Calculated properties

Task: estimate the r²SCAN ΔSCF result for an O atom (of a hydroxyl; neighbours In at 2.20 Å (which has 6 O), In at 2.32 Å (6 O); H at 0.980 Å; 0.98 Å from the defect) at interstitial H (charge -1; as a hydroxyl; nearest metals In at 2.5 Å, In at 2.7 Å, In at 2.8 Å, In at 3.2 Å and In at 3.3 Å) in amorphous mixed oxide of indium, gallium and zinc in the atomic proportions 4:1:1 (remark: a learned potential made the glass; metals trap two of the electrons, and in HSE06 such forms are almost never as stable as charge +1; includes a lasting rearrangement of the glass; without the cell's charged background, about 0.2 eV higher per unit of positive charge).
Answer: O 1s binding energy relative to the average for oxygen in the defect-free film 0.50 eV

Task: estimate the HSE06 ΔSCF on r²SCAN geometries result for an O atom (neighbours Ga at 1.88 Å (which has 4 O), Ga at 1.91 Å (4 O), In at 2.30 Å (6 O), In at 2.34 Å (6 O); 3.99 Å from the defect) at an O vacancy holding one H (charge +1; as H on metal; the missing O was bonded to 3 In and 1 Ga; nearest metals In at 2.2 Å, In at 2.2 Å, In at 2.2 Å, Ga at 2.3 Å and Ga at 4.0 Å) in amorphous In-Ga oxide (In:Ga = 2:1) (remark: not checked against measurements; a learned potential made the glass; without the cell's charged background, about 0.2 eV higher per unit of positive charge).
Answer: O 1s binding energy relative to the average for oxygen in the defect-free film 0.52 eV

Task: estimate the PBEsol ΔSCF on r²SCAN+rVV10 geometries result for an O atom (bonded to H and C, and to Si of the surface; donating an H bond to F) of intact adsorbed MeOH on α-quartz SiO2(0001) with 9.7 F per nm² (coverage 0.70 per nm²) (remark: not checked against measurements).
Answer: O 1s core-level shift relative to O bonded to H and C in gas-phase methanol 1.06 eV

Task: estimate the r²SCAN ΔSCF result for an O atom (bonded to 3 Al at 1.76 to 1.83 Å; 2.5 Å from the defect's centre; 3.3 Å into the amorphous Al2O3 from the electrode's outer plane) at an O vacancy (3.7 Å into the amorphous Al2O3 from the electrode's outer plane) in a stack of Mo(110)–amorphous Al₂O₃–Mo(110) junction with O added at an areal density of 6.2 nm⁻² (remark: atoms' shifts narrowly missed their lab check; one small model of the interface; the stack has a lower, rebuilt form; the shift's zero is unsure by a few tenths of an eV).
Answer: O 1s CLS vs. the mean BE 3–5.5 Å from the metal in defect-free a-Al₂O₃ 0.16 eV

Q: What does LAK ΔSCF on r²SCAN geometries give for an O atom (neighbours Ga at 1.83 Å (which has 4 O), Ga at 1.85 Å (4 O), Zn at 2.01 Å (3 O); 3.2 Å from the defect) at an O vacancy holding one H (charge +1; as H on metal; the missing O was bonded to 2 Ga and 1 Zn; nearest metals Ga at 1.6 Å, Ga at 2.0 Å, Zn at 2.5 Å, Zn at 3.1 Å and Zn at 3.3 Å) in a-Ga-Zn-O (cation ratio Ga:Zn = 1:1) (remark: not checked against measurements; a learned potential made the glass; without the cell's charged background, about 0.2 eV higher per unit of positive charge)?
A: The O 1s binding energy relative to the average for oxygen in the defect-free film is 0.64 eV.

Q: What does HSE06 ΔSCF on r²SCAN geometries give for the (V_O + Hf_Y) complex in C-type Y₂O₃ (charge -1, on the Y site with 6 O at 2.25 to 2.33 Å, atom: O with 3 Y at 2.25 to 2.28 Å and 1 Hf at 2.39 Å, 2.4 Å from the defect) (remark: such values missed their lab check)?
A: The ΔBE(O 1s) vs. defect-free bulk is -0.37 eV.

Q: What does HSE06 ΔSCF on r²SCAN geometries give for an O atom (neighbours Ga at 1.89 Å (which has 4 O), Zn at 2.01 Å (4 O), Zn at 2.15 Å (3 O), In at 2.21 Å (6 O); 2.66 Å from the defect) at interstitial H (charge -1; as H on metal; nearest metals Zn at 1.6 Å, Zn at 1.7 Å, In at 3.1 Å, In at 3.4 Å and Zn at 3.4 Å) in amorphous mixed oxide of indium, gallium and zinc in the atomic proportions 5:1:6 (remark: not checked against measurements; a learned potential made the glass; usually not the lowest form at this charge; includes a lasting rearrangement of the glass; without the cell's charged background, about 0.2 eV higher per unit of positive charge)?
A: The O 1s binding energy relative to the average for oxygen in the defect-free film is 0.58 eV.

Task: estimate the LAK ΔSCF on r²SCAN geometries result for an O atom (neighbours Ga at 1.84 Å (which has 4 O), Ga at 1.86 Å (4 O), Zn at 2.01 Å (5 O)) in amorphous In-Ga-Zn oxide (In:Ga:Zn = 2:3:1) (defect-free, quenched sample 3) (remark: not checked against measurements; a learned potential made the glass).
Answer: O 1s binding energy relative to the average for oxygen in the defect-free film 0.00 eV

Task: estimate the r²SCAN ΔSCF on HSE06 geometries result for an O atom (bonded to 1 Ga at 1.89 Å, 2 Zn at 2.05 to 2.06 Å and 1 In at 2.29 Å; 2.5 Å from the defect's centre; 5.7 Å into the amorphous InGaZnO4 from the other interface) at an O vacancy (charge 0; 6.4 Å into the amorphous InGaZnO4 from the interface) in a stack of Al₂O₃ on InGaZnO₄ (both amorphous) (remark: atoms' shifts narrowly missed their lab check; one small model of the interface).
Answer: O 1s chemical shift from the average binding energy in the bulk-like region of the amorphous InGaZnO₄ in the absence of the defect 0.06 eV

Q: What does PBEsol ΔSCF on r²SCAN geometries give for the (Oᵢ + Hf_Ga) complex in monoclinic Ga₂O₃ (charge -1, on the Ga site with 6 O at 1.94 to 2.07 Å, atom: O with 2 Ga at 1.91 to 1.92 Å, 1 Hf at 2.04 Å and 4 O at 2.28 to 2.47 Å, part of the defect) (remark: such values missed their lab check)?
A: The O 1s XPS chemical shift vs. the mean of all oxygen sites in the defect-free crystal is -2.06 eV.

Q: What does LAK ΔSCF on r²SCAN geometries give for an O atom (neighbours Ga at 1.90 Å (which has 4 O), Ga at 1.96 Å (4 O), In at 2.13 Å (5 O)) in amorphous In-Ga oxide (In:Ga = 1:1) (defect-free, quenched sample 8) (remark: not checked against measurements; a learned potential made the glass)?
A: The O 1s binding energy relative to the average for oxygen in the defect-free film is 0.23 eV.

Q: What does HSE06 ΔSCF on r²SCAN+rVV10 geometries give for an O atom (in CH3O; bonded to C, and to Ti of the surface) of the adsorbed product of the step MeOH → OMe* + H* (MeOH dissociates at a bond to H) on bare rutile TiO2(110) (coverage 0.87 per nm²) (remark: not checked against measurements; the product may have lower forms)?
A: The O 1s core-level shift relative to O bonded to H and C in gas-phase methanol is -2.07 eV.

Q: What does r²SCAN ΔSCF on HSE06 geometries give for an O atom (bonded to 1 H at 0.99 Å, 1 Al at 1.99 Å, 1 Zn at 2.07 Å and 1 In at 2.39 Å; bonded to the added H; 0.7 Å into the amorphous In3GaZn2O8 from the interface) at an In vacancy with added 2 H (charge +1; 1.5 Å into the amorphous In3GaZn2O8 from the interface) in a stack of amorphous Al2O3 on amorphous In3GaZn2O8 (remark: atoms' shifts narrowly missed their lab check; one small model of the interface; includes a wider rearrangement of the stack)?
A: The O 1s chemical shift from the average binding energy in the bulk-like region of the amorphous In₃GaZn₂O₈ in the absence of the defect is 1.44 eV.

Task: estimate the r²SCAN ΔSCF on HSE06 geometries result for an O atom (bonded to 1 Si at 1.62 Å, 1 Hf at 2.07 Å and 1 Zr at 2.45 Å; 3.1 Å from the defect's centre; 0.1 Å into the orthorhombic Hf0.5Zr0.5O2 from the interface) at an O vacancy with added F (charge -1; 0.7 Å into the orthorhombic Hf0.5Zr0.5O2 from the interface) in a stack of o-Hf₀.₅Zr₀.₅O₂(100) on a-SiO₂ (remark: atoms' shifts narrowly missed their lab check; one small model of the interface; the alloy is an ordered stand-in).
Answer: O 1s BE shift with respect to the mean line of pristine o-Hf₀.₅Zr₀.₅O₂ 0.03 eV

Q: What does HSE06 ΔSCF on r²SCAN geometries give for an O atom (neighbours Ga at 1.87 Å (which has 5 O), Ga at 1.94 Å (5 O), In at 2.08 Å (5 O)) in a-In-Ga-O (cation ratio In:Ga = 1:5) (defect-free, quenched sample 6) (remark: not checked against measurements; a learned potential made the glass)?
A: The O 1s binding energy relative to the average for oxygen in the defect-free film is -0.54 eV.

Task: estimate the HSE06 ΔSCF result for an O atom (bonded to 2 Si at 1.61 to 1.62 Å with an angle of 126°; 2.0 Å from the defect's centre; 5.3 Å into the amorphous SiO2 from the interface) at a Si dangling bond (backed by three O) with added F (charge 0; 4.6 Å into the amorphous SiO2 from the interface) in a stack of SiO2 on Si(110) (remark: atoms' shifts narrowly missed their lab check; one small model of the interface).
Answer: O 1s chemical shift from the average binding energy in the bulk-like region of the amorphous SiO₂ in the absence of the defect 0.13 eV

Q: What does HSE06 ΔSCF give for an O atom (bonded to 1 H at 0.97 Å, 3 Zn at 2.07 to 2.27 Å and 1 In at 2.39 Å; bonded to the added H; 7.0 Å into the amorphous InGaZn4O7 from the interface) at N on O's site with added H (charge +5; spin moment 1 μB; 6.7 Å into the amorphous InGaZn4O7 from the interface) in a stack of Al₂O₃ on InGaZn₄O₇ (both amorphous) (remark: atoms' shifts narrowly missed their lab check; one small model of the interface; the mean of any spin-split line; includes a wider rearrangement of the stack; an unsure alignment; atoms move off their sites)?
A: The O 1s chemical shift from the average binding energy in the bulk-like region of the amorphous InGaZn₄O₇ in the absence of the defect is 2.17 eV.

Q: What does LAK ΔSCF on r²SCAN geometries give for an O atom (bonded to 2 Hf at 2.03 to 2.17 Å and 1 Ti at 2.15 Å; bonded to the added Ti; 4.3 Å into the amorphous HfO2 from the electrode's outer plane) at Ti on Hf's site (2.1 Å into the amorphous HfO2 from the electrode's outer plane) in a stack of TiN(001)/a-HfO₂/TiN(001) stack (remark: atoms' shifts narrowly missed their lab check; one small model of the interface; the stack has a lower, rebuilt form)?
A: The O 1s CLS vs. the same atom with the defect absent is -0.54 eV.

Q: What does r²SCAN ΔSCF on r²SCAN+rVV10 geometries give for a surface O atom (bonded to 4 La; 0.9 Å below the adsorbate-free surface's top heavy atom) beside reacted HBr (split into Br (on La) and H (on O)) on bare h-La₂O₃(0001) (coverage 0.83 per nm²) (remark: its lab check passed, but had no case like this; the substrate's O line converged slowly; other products may be lower; a little less sure, as it converged slowly)?
A: The O 1s BE shift from the substrate signal is -0.17 eV and the O 1s XPS shift due to final-state effects, measured from the substrate's own peak is 0.11 eV.

Task: estimate the PBEsol ΔSCF on r²SCAN geometries result for Sb_Ga in Ga1 In1 O4 Zn1 in P2/m, no. 10 (Ga and Zn ordered in rows, charge 0, atom: O with 2 Ga at 1.84 to 2.39 Å and 2 Zn at 1.94 to 1.96 Å, 4.1 Å from the defect) (remark: such values missed their lab check).
Answer: O 1s binding energy shift with respect to the corresponding site in the pristine bulk -0.39 eV and O 1s XPS chemical shift vs. the mean of all oxygen sites in the defect-free crystal -0.29 eV

Q: What does LAK ΔSCF on r²SCAN geometries give for an O atom (neighbours Ga at 1.82 Å (which has 4 O), Zn at 1.93 Å (4 O), Zn at 2.10 Å (5 O); 2.74 Å from the defect) at interstitial H (charge -1; as H on metal; nearest metals Zn at 1.6 Å, Zn at 1.7 Å, Zn at 2.9 Å, Zn at 3.1 Å and Ga at 3.2 Å) in a-Ga-Zn-O (cation ratio Ga:Zn = 1:2) (remark: not checked against measurements; a learned potential made the glass; usually not the lowest form at this charge; without the cell's charged background, about 0.2 eV higher per unit of positive charge)?
A: The O 1s binding energy relative to the average for oxygen in the defect-free film is -0.86 eV.

Q: What does PBEsol ΔSCF on HSE06 geometries give for an O atom (bonded to 1 C at 1.45 Å and 1 Al at 1.76 Å with an angle of 138°; 2.4 Å from the defect's centre; 0.6 Å into the amorphous Al2O3 from the interface at the C face (000-1) of 4H-SiC) at an O vacancy (charge 0; 1.8 Å into the amorphous Al2O3 from the interface at the C face (000-1) of 4H-SiC) in a stack of Al₂O₃-covered 4H-SiC(0001) (remark: atoms' shifts narrowly missed their lab check; one small model of the interface)?
A: The O 1s chemical shift from the average binding energy in the bulk-like region of the amorphous Al₂O₃ in the absence of the defect is -0.20 eV, the O 1s initial-state shift with respect to the average binding energy in the interior of the amorphous Al₂O₃ without the defect is 0.76 eV and the total minus initial-state O 1s BE shift, both measured from the mean line inside the amorphous Al₂O₃ with the defect absent is -0.96 eV.

Q: What does HSE06 ΔSCF on r²SCAN geometries give for an O atom (neighbours Ga at 1.79 Å (which has 4 O), Zn at 1.97 Å (4 O), In at 2.06 Å (5 O); 2.7 Å from the defect) at an O vacancy (charge +2; the missing O was bonded to 2 Ga and 1 Zn; nearest metals Zn at 2.6 Å, Ga at 2.9 Å, Ga at 3.0 Å, Zn at 3.1 Å and Zn at 3.2 Å) in amorphous mixed oxide of indium, gallium and zinc in the atomic proportions 1:1:2 (remark: not checked against measurements; a learned potential made the glass; includes a lasting rearrangement of the glass; without the cell's charged background, about 0.2 eV higher per unit of positive charge)?
A: The O 1s binding energy relative to the average for oxygen in the defect-free film is 0.95 eV.

Q: What does r²SCAN ΔSCF on HSE06 geometries give for an O atom (bonded to 3 Hf at 2.05 to 2.12 Å; 0.3 Å from the defect's centre; 3.1 Å into the monoclinic HfO2 from the interface) at an O vacancy (charge +2; 3.4 Å into the monoclinic HfO2 from the interface) in a stack of HfO₂ (monoclinic, (001) orientation) on SiO₂ (amorphous) (remark: atoms' shifts narrowly missed their lab check; one small model of the interface; atoms move off their sites; the defect has rebonded away from its first site)?
A: The O 1s CLS vs. the same atom with the defect absent is 1.34 eV.